Simulation summary

crystal	case	method	remark	order of magnitude, log10(k/s⁻¹), of the forward rate with zero-point vibrational energy correction at 125 °C	order of magnitude, log10(k/s⁻¹), of the forward rate with zero-point vibrational energy correction at 400 °C
an O vacancy near the interface of amorphous HfO2 on amorphous SiO2	0.6 Å into the amorphous HfO2 from interface 2, total charge +2, reaction: H in the O vacancy + H on a nearby anion → the vacancy + H2	r2SCAN + transition-state theory with a kT/h prefactor	one path at one site in one model; may include a change elsewhere in the stack; an end point may not be fully relaxed; the reactants have a lower arrangement; not checked against measurements	-0.5	5.2